First-principles data

1. CoGe4La2Pd3 (No. 99): r2SCAN lattice constant a 4.338 angstrom, unit cell dimension c 9.928 angstrom